1. Sr₂HfNiO₆ (P4/mmm), -1.5% biaxial strain in the (110) plane: DFT (PBEsol) volume 12.1 Å3/atom
2. BeMnS₂ (I4̄2d): PBEsol+U+SOC largest atomic spin magnetic moment 4.445 μ_B, largest absolute orbital contribution to an atom's magnetic moment 0.001 μ_B
3. NbW₂CN₂ (Amm2): r2SCAN meta-GGA volume 10.5 Å3/atom
4. Na₂SnCl₄ (Cmmm): r2SCAN meta-GGA (remark: doubtful) electron effective mass m* 0.70 mₑ
5. Hg₃Ni₄Si (P4/mmm), at 9 GPa: DFT (PBEsol) volume 13.2 Å3/atom
6. InGa₃Al₂N₆ (C222): r2SCAN meta-GGA bulk modulus K 191 GPa
7. Co₃Rh₅ (P4/mmm): DFT (PBEsol) (remark: doubtful) E_MCA (positive: easy axis, negative: easy plane) -0.055 meV atom⁻¹, MAE density (easy axis if positive) -0.714 MJ/m³
8. Sn2Ge3Se5 (Immm), -1.5% biaxial strain in the (001) plane: r2SCAN meta-GGA E_strain 4.437 meV atom⁻¹, ⟨σ_∥⟩ (tension positive) -1.905 GPa